First-principles data

VW2CN2 (space group Amm2) / DFT (r2SCAN) / atomic volume: 9.8 A^3/atom
TiTaC2 (space group C2/m), +2.25% uniaxial strain along [001] / PET-OMAD-S (machine-learned potential) / atomic volume: 10.5 A^3/atom
Pb2LaTaO6 (lead lanthanum tantalum oxide) (space group Amm2) / SevenNet-0 (machine-learned potential) / atomic volume: 18.5 A^3/atom
Ge3Sn (space group P-4m2), (100)-plane biaxial strain: +1% / DFT (PBE) / atomic volume: 27.3 A^3/atom